At the r²SCAN level, AgIn6Sn (P-1) shows a formation energy of 0.0 eV per atom.
At the r²SCAN level, the strontium calcium nickel germanide SrCaNi4Ge2 (P-6m2, #187) shows a colour CIELAB (L*) of 72, a colour CIELAB (a*) of 4, a colour CIELAB (b*) of -4 and a colour CIELAB (C*) of 6.